First-principles data

| Crystal | Symmetry | Theory | Result |
|---|---|---|---|
| Zn₄CuLiLa₂ | #38 | r2SCAN | volumetric mass density 6.500 g/cm^3; average nearest-neighbor distance ⟨d_NN⟩ 2.674 angstrom; a 7.032 angstrom; length of lattice vector b 4.558 angstrom; c 9.720 angstrom; mean distance d_avg of the 9 nearest atoms from the Li site 2.806 angstrom |
| SnY₂CaO | #123 | PBEsol | (ρλ)_ab 12.65 10⁻¹⁶ Ω m²; ρ_0 × λ (∥ c) 13.63 10⁻¹⁶ Ω m²; Poisson's ratio from the Hill-averaged bulk and shear moduli 0.277; longitudinal wave velocity of the polycrystalline aggregate 4.960 km s⁻¹; isotropic aggregate V_S 2.756 km s⁻¹; elastic Debye temperature θ_D 331.2 K |